Calculated properties

* MgSc2B6(10-10) slab (space group P6/mmm), film 4.7 angstroms in thickness: WC density of states within about 0.2 eV of the Fermi energy 0.465 states/eV per atom